Simulation summary

| Crystal | Space group | Functional | Absorptive part ε2 of the interband dielectric function averaged from 800 to 2500 nm |
|---|---|---|---|
| Rh2As | Pnma | r2SCAN | 36 |
| ZrV2Ru3 | P4/mmm | r2SCAN | 46 |
| AuRhNbTa | P4mm | r2SCAN | 36 |
| Al2Pt8Rh | C2/m | r2SCAN | 75 |
| SnPtPr | Pnma | r2SCAN | 26 |
| monoclinic Ta6S | - | r2SCAN | 46 |
| Sc2Cu3Ag | P4mm | r2SCAN | 16 |
| Sn6Cu4Zr3 | I4/mmm | r2SCAN | 40 |
| ZnAuLaSr | F-43m | r2SCAN | 27 |
| Ir8Sr3B6 | Fmmm | r2SCAN | 21 |
| Zr4Ni2Al5 | P2/m | r2SCAN | 38 |
| NiBiTe | Pmn21 | r2SCAN | 32 |